First-principles data

We ran DD-r2SCANH with spin-orbit coupling on Sr<sub>3</sub>PbSe<sub>4</sub> (space group Pm-3m) and found that its excess of the least direct gap over the band gap by DD-r2SCANH is 0.00 eV.
We ran DD-r2SCANH with spin-orbit coupling on AgGa<sub>5</sub>Se<sub>8</sub> (space group P-4) and found that its excess of the least direct gap over the band gap by DD-r2SCANH is 0.00 eV.
When Li<sub>4</sub>Ag<sub>5</sub>CuCd<sub>4</sub>In<sub>10</sub>S<sub>24</sub> (space group P1) is calculated with DD-r2SCANH with spin-orbit coupling, the excess of the least direct gap over the band gap by DD-r2SCANH is 0.00 eV.
When NaLi<sub>2</sub>As (space group Fm-3m) is calculated with DD-r2SCANH with spin-orbit coupling, the excess of the least direct gap over the band gap by DD-r2SCANH is 0.76 eV.
We ran DD-r2SCANH with spin-orbit coupling on KBiSe<sub>2</sub> (space group Fd-3m) and found that its excess of the least direct gap over the band gap by DD-r2SCANH is 0.25 eV.
When trigonal selenium is calculated with DD-r2SCANH with spin-orbit coupling, the excess of the least direct gap over the band gap by DD-r2SCANH is 0.09 eV.
We ran DD-r2SCANH on LiAlTiO4 (space group P4122) and found that its excess of the least direct gap over the band gap by DD-r2SCANH is 0.05 eV.
We ran DD-r2SCANH with spin-orbit coupling on CdBe<sub>3</sub>Te<sub>4</sub> (space group I-42m) and found that its excess of the least direct gap over the band gap by DD-r2SCANH is 0.03 eV.
When Cu<sub>2</sub>Ga<sub>2</sub>Te<sub>3</sub>Se (space group C2) is calculated with DD-r2SCANH with spin-orbit coupling, the excess of the least direct gap over the band gap by DD-r2SCANH is 0.00 eV.
When Li<sub>2</sub>LuSiN<sub>3</sub> (space group C2/m) is calculated with DD-r2SCANH with spin-orbit coupling, the excess of the least direct gap over the band gap by DD-r2SCANH is 0.00 eV.
We ran DD-r2SCANH on CaAl<sub>3</sub>SiN<sub>5</sub> (space group P2<sub>1</sub>) and found that its excess of the least direct gap over the band gap by DD-r2SCANH is 0.10 eV.
When Cs<sub>2</sub>Cd<sub>2</sub>O<sub>3</sub> (space group P2<sub>1</sub>/m) is calculated with DD-r2SCANH with spin-orbit coupling, the excess of the least direct gap over the band gap by DD-r2SCANH is 0.00 eV.